Calculated properties

PBEsol gives Ca<sub>3</sub>SeTe<sub>2</sub> in Immm, orthorhombic a lowest optical phonon at the zone centre (negative if imaginary) of 71.78 cm⁻¹, a mean electronic relative permittivity of 6.570 and a long-wavelength refractive index (mean over directions) of 2.563.